Simulation summary

When a Ga atom (bonded to 4 O at 1.83 to 1.90 Å) in amorphous InGaZnO4 of low density (5.24 g/cm³) (defect-free, quenched sample 1) is calculated with r2SCAN with semicore states (remark: such values missed their lab check; a learned potential made the glass), the quadrupole coupling C_Q of ⁷¹Ga is 15.3 MHz.
When a Si atom (in ClHSi; bonded to H and Cl, and to 2 O of the surface) of the adsorbed product of the step O-H* + O-SiHCl2* → (O)2SiHCl* + HCl (earlier: SiHCl3 binds at O-H and loses Cl as HCl) on amorphous SiO2 with a surface OH density of 4.1 nm⁻² (areal coverage of 0.69 per square nanometer) is calculated with PBEsol ΔSCF on r2SCAN+rVV10 geometries (remark: its lab check passed, but had no case like this; one small patch, and a learned potential made the glass; the surface is metastable, as it has a lower form; the product may have lower forms), the core-level Si 2p3/2 binding energy (from the vacuum level of the adsorbate-free surface, calibrated to one measured line) is 108.52 eV and the core-level Si 2p3/2 binding-energy shift (relative to the substrate's own line) is -0.06 eV.